Simulation summary

* Zr3C, (11-20) slab, thickness of about 8 Å, with substitution of the outermost Zr by Ti: r²SCAN density of states within about 0.2 eV of the Fermi level 1.071 states/eV per atom
* CrMo3Nb4 in P4/mmm, (110) surface plane, 9.0 Å thick: GGA-PBEsol (remark: doubtful) density of states within about 0.2 eV of the Fermi level 0.894 states/eV per atom
* AlZn2CaSi in I-4m2: HSE06 density of states within about 0.2 eV of the Fermi level 0.148 states/eV per atom
* MnAgO2 in C2/m: PBEsol+SOC (remark: not the ground state) density of states within about 0.2 eV of the Fermi level 0.075 states/eV per atom, largest spin moment on one atom 3.612 μB, largest orbital moment on one atom, in size 0.019 μB